* bare CoSi2(111), ending in a Si-Co-Si trilayer, ordered monolayer of the carboxylic acid C5H10O2 (R-COOH → RCOO* + ½ H2, R = butyl): BEEF-vdW on rev-vdW-DF2 geometries (remark: this kind of calculation missed its lab check; at one density or more, includes a rearrangement of the surface) most favourable monolayer density in terms of energy per molecule (of 3.28, 4.1 and 5.47) 4.10 molecules/nm²
* bare WC(0001), ending in W, ordered monolayer of the amine C18H39N (R-NH2 → RNH2*, R = octadecyl): BEEF-vdW on rev-vdW-DF2 geometries (remark: this kind of calculation missed its lab check) most favourable monolayer density in terms of energy per molecule (of 3.9, 4.55 and 5.47) 3.90 molecules/nm²
* adsorbate-free rutile-type TiO2(110), ordered monolayer of the carboxylic acid C12H24O2 (R-COOH → RCOO* + H*, R = undecyl, H* on a surface anion): r2SCAN+rVV10 on rev-vdW-DF2 geometries (remark: this kind of calculation missed its lab check; sensitive to the slab's thickness; at one density or more, not every molecule is bonded to the surface; at one density or more, protons moved, so the layer isn't quite the equation's product) most favourable monolayer density in terms of energy per molecule (of 2.61, 3.49 and 5.23) 2.61 molecules/nm²
* bare Mo2N(001) in its β phase, ordered monolayer of the thiol C4H10S (R-SH → RS* + ½ H2, R = butyl): r2SCAN+rVV10 on rev-vdW-DF2 geometries (remark: this kind of calculation missed its lab check; r2SCAN+rVV10's magnetism here may be an artefact) coverage Γ with the lowest energy per adsorbed molecule (3.69 or 5.54) 3.69 molecules/nm²
* bare Ti(0001), ordered monolayer of the thiol C10H5F17S (R-SH → RS* + ½ H2, R = 1H,1H,2H,2H-perfluorodecyl): BEEF-vdW on rev-vdW-DF2 geometries (remark: this kind of calculation missed its lab check; r2SCAN+rVV10's magnetism here may be an artefact; at one density or more, without spin, though the layer may be magnetic) most favourable monolayer density in terms of energy per molecule (of 2.25, 2.69 and 3.37) 2.25 molecules/nm²
* bare Ru(0001) surface, ordered monolayer of the phosphonic acid C6H6F9O3P (R-PO(OH)2 → RPO3H* + ½ H2, R = 1H,1H,2H,2H-perfluorohexyl): BEEF-vdW on rev-vdW-DF2 geometries (remark: this kind of calculation missed its lab check) most favourable monolayer density in terms of energy per molecule (of 2.27, 2.65 and 3.17) 3.17 molecules/nm²
* bare Au(111) surface, ordered monolayer of the sulfonic acid C4H10O3S (R-SO3H → RSO3* + ½ H2, R = butyl): BEEF-vdW on rev-vdW-DF2 geometries (remark: this kind of calculation missed its lab check; without the herringbone reconstruction) most favourable monolayer density in terms of energy per molecule (of 3.43, 3.92 and 4.58) 4.58 molecules/nm²
* adsorbate-free GaN(10-10), ordered monolayer of the sulfonic acid C4H10O3S (R-SO3H → RSO3* + H*, R = butyl, H* on a surface anion): rev-vdW-DF2 (remark: this kind of calculation missed its lab check) most favourable monolayer density in terms of energy per molecule (of 2.43, 3.04 and 4.06) 3.04 molecules/nm²
* bare Ta(110) surface, ordered monolayer of the carboxylic acid C12H22O2 (R-COOH → RCOO* + ½ H2, R = undec-10-enyl): r2SCAN+rVV10 on rev-vdW-DF2 geometries (remark: this kind of calculation missed its lab check; at one density or more, a carboxylate has bent over, and binds through its carbon too) most favourable monolayer density in terms of energy per molecule (of 3.72, 4.35 and 5.21) 3.72 molecules/nm²
* bare W(110) surface, ordered monolayer of the carboxylic acid C12H24O2 (R-COOH → RCOO* + ½ H2, R = undecyl): BEEF-vdW on rev-vdW-DF2 geometries (remark: this kind of calculation missed its lab check; at one density or more, a carboxylate has bent over, and binds through its carbon too) most favourable monolayer density in terms of energy per molecule (of 3.54, 4.04 and 4.72) 3.54 molecules/nm²
* bare Al(111), ordered monolayer of the thiol C8H18S (R-SH → RS* + ½ H2, R = octyl): BEEF-vdW on rev-vdW-DF2 geometries (remark: this kind of calculation missed its lab check) most favourable monolayer density in terms of energy per molecule (of 3.63, 4.15 and 4.84) 3.63 molecules/nm²
* bare Cu(110), ordered monolayer of the amine C10H6F17N (R-NH2 → RNH2*, R = 1H,1H,2H,2H-perfluorodecyl): rev-vdW-DF2 (remark: this kind of calculation missed its lab check) most favourable monolayer density in terms of energy per molecule (of 2.79, 3.19 and 3.72) 3.72 molecules/nm²
* adsorbate-free NiAl(110), ordered monolayer of the thiol C18H38S (R-SH → RS* + ½ H2, R = octadecyl): BEEF-vdW on rev-vdW-DF2 geometries (remark: this kind of calculation missed its lab check) coverage Γ with the lowest energy per adsorbed molecule (3.46 or 4.33) 4.33 molecules/nm²
* bare Ir(111) surface, ordered monolayer of C6H6O (R-OH → RO* + ½ H2, R = phenyl): rev-vdW-DF2 (remark: this kind of calculation missed its lab check; at one density or more, a ring has leant over, and binds through its carbons) most favourable monolayer density in terms of energy per molecule (of 3.93, 4.49 and 5.24) 3.93 molecules/nm²
* bare Rh(111), ordered monolayer of C6H6O (R-OH → RO* + ½ H2, R = phenyl): BEEF-vdW on rev-vdW-DF2 geometries (remark: this kind of calculation missed its lab check; at one density or more, a ring has leant over, and binds through its carbons) most favourable monolayer density in terms of energy per molecule (of 3.22, 4.02 and 4.6) 4.02 molecules/nm²
* bare θ-TaN(0001), ending in Ta, ordered monolayer of the amine C8H19N (R-NH2 → RNH2*, R = octyl): optB88-vdW on rev-vdW-DF2 geometries (remark: this kind of calculation missed its lab check) most favourable monolayer density in terms of energy per molecule (of 3.84, 4.48 and 5.38) 3.84 molecules/nm²
* bare β-Ga2O3(010), ordered monolayer of the amine C10H6F17N (R-NH2 → RNH2*, R = 1H,1H,2H,2H-perfluorodecyl): optB88-vdW on rev-vdW-DF2 geometries (remark: this kind of calculation missed its lab check) coverage Γ with the lowest energy per adsorbed molecule (1.46 or 2.91) 1.46 molecules/nm²
* bare tetragonal SrTiO3(001), TiO2-ended, ordered monolayer of the alcohol C12H26O (R-OH → RO* + H*, R = dodecyl, H* on a surface anion): r2SCAN+rVV10 on rev-vdW-DF2 geometries (remark: this kind of calculation missed its lab check; at one density or more, protons moved, so the layer isn't quite the equation's product) coverage Γ with the lowest energy per adsorbed molecule (3.3 or 4.95) 3.30 molecules/nm²
* adsorbate-free ZrN(100), ordered monolayer of the phosphonic acid C6H7O3P (R-PO(OH)2 → RPO3H* + ½ H2, R = phenyl): optB88-vdW on rev-vdW-DF2 geometries (remark: this kind of calculation missed its lab check) most favourable monolayer density in terms of energy per molecule (of 3.18, 3.82 and 4.77) 3.82 molecules/nm²
* bare Mo(110) surface, ordered monolayer of the carboxylic acid C12H25NO2 (R-COOH → RCOO* + ½ H2, R = 11-aminoundecyl): r2SCAN+rVV10 on rev-vdW-DF2 geometries (remark: this kind of calculation missed its lab check; at one density or more, a carboxylate has bent over, and binds through its carbon too) most favourable monolayer density in terms of energy per molecule (of 3.58, 4.09 and 4.77) 3.58 molecules/nm²
* Ge(111), with one H on each top Ge atom, ordered monolayer of the alkyne C12H5F17 (Ge-H* + R-C≡CH → Ge-CH=CHR*, R = 1H,1H,2H,2H-perfluorodecyl): r2SCAN+rVV10 on rev-vdW-DF2 geometries (remark: this kind of calculation missed its lab check) most favourable monolayer density in terms of energy per molecule (of 2.41, 2.89 and 3.61) 2.89 molecules/nm²
* bare Co(0001), ordered monolayer of the carboxylic acid C8H8O2 (R-COOH → RCOO* + ½ H2, R = benzyl): optB88-vdW on rev-vdW-DF2 geometries (remark: this kind of calculation missed its lab check) most favourable monolayer density in terms of energy per molecule (of 3.17, 3.81 and 4.76) 3.81 molecules/nm²
* adsorbate-free TiC(100), ordered monolayer of the phosphonic acid C12H27O3P (R-PO(OH)2 → RPO3H* + ½ H2, R = dodecyl): r2SCAN+rVV10 on rev-vdW-DF2 geometries (remark: this kind of calculation missed its lab check) most favourable monolayer density in terms of energy per molecule (of 3.06, 3.57 and 4.29) 3.57 molecules/nm²
* adsorbate-free rutile-type SnO2(110), ordered monolayer of the phosphonic acid C2H7O3P (R-PO(OH)2 → RPO3H* + H*, R = ethyl, H* on a surface anion): rev-vdW-DF2 (remark: this kind of calculation missed its lab check; sensitive to the slab's thickness; at one density or more, not every molecule is bonded to the surface; at one density or more, a proton has passed between the heads, so the equation gives their average form; at one density or more, protons moved, so the layer isn't quite the equation's product) most favourable monolayer density in terms of energy per molecule (of 2.33, 3.11 and 4.66) 2.33 molecules/nm²
* bare RuAl(110), ordered monolayer of the amine C8H19N (R-NH2 → RNH2*, R = octyl): BEEF-vdW on rev-vdW-DF2 geometries (remark: this kind of calculation missed its lab check; r2SCAN+rVV10's magnetism here may be an artefact) most favourable monolayer density in terms of energy per molecule (of 3.19, 3.99 and 5.32) 3.19 molecules/nm²
* bare Re(0001) surface, ordered monolayer of the thiol C8H18S (R-SH → RS* + ½ H2, R = octyl): rev-vdW-DF2 (remark: this kind of calculation missed its lab check) most favourable monolayer density in terms of energy per molecule (of 3.81, 4.36 and 5.08) 3.81 molecules/nm²
* adsorbate-free RuO2(110), ordered monolayer of the carboxylic acid C5H10O2 (R-COOH → RCOO* + H*, R = butyl, H* on a surface anion): optB88-vdW on rev-vdW-DF2 geometries (remark: this kind of calculation missed its lab check; r2SCAN+rVV10's magnetism here may be an artefact; at one density or more, not every molecule is bonded to the surface; at one density or more, protons moved, so the layer isn't quite the equation's product; at one density or more, without spin, though the layer may be magnetic) most favourable monolayer density in terms of energy per molecule (of 2.55, 3.4 and 5.1) 2.55 molecules/nm²
* bare Pt(111), ordered monolayer of the sulfonic acid C8H18O3S (R-SO3H → RSO3* + ½ H2, R = octyl): rev-vdW-DF2 (remark: this kind of calculation missed its lab check; at one density or more, includes a rearrangement of the surface) most favourable monolayer density in terms of energy per molecule (of 3.75, 4.28 and 5) 4.28 molecules/nm²
* bare Ni(111) surface, ordered monolayer of the thiol C18H38S (R-SH → RS* + ½ H2, R = octadecyl): r2SCAN+rVV10 on rev-vdW-DF2 geometries (remark: this kind of calculation missed its lab check) most favourable monolayer density in terms of energy per molecule (of 3.85, 4.81 and 5.5) 5.50 molecules/nm²
* bare Pd(111), ordered monolayer of the carboxylic acid C5H10O2 (R-COOH → RCOO* + ½ H2, R = butyl): rev-vdW-DF2 (remark: this kind of calculation missed its lab check; r2SCAN+rVV10's magnetism here may be an artefact) most favourable monolayer density in terms of energy per molecule (of 3.81, 4.36 and 5.09) 4.36 molecules/nm²
* adsorbate-free MgO(100), ordered monolayer of the phosphonic acid C8H19O3P (R-PO(OH)2 → RPO3H* + H*, R = octyl, H* on a surface anion): r2SCAN+rVV10 on rev-vdW-DF2 geometries (remark: this kind of calculation missed its lab check; at one density or more, protons moved, so the layer isn't quite the equation's product; at one density or more, the molecules pull a cation off the surface, and may etch it) most favourable monolayer density in terms of energy per molecule (of 3.25, 3.79 and 4.55) 4.55 molecules/nm²
* pristine m-ZrO2(-111), ordered monolayer of the sulfonic acid C6H6O3S (R-SO3H → RSO3* + H*, R = phenyl, H* on a surface anion): rev-vdW-DF2 (remark: this kind of calculation missed its lab check) coverage Γ with the lowest energy per adsorbed molecule (2.25 or 4.51) 2.25 molecules/nm²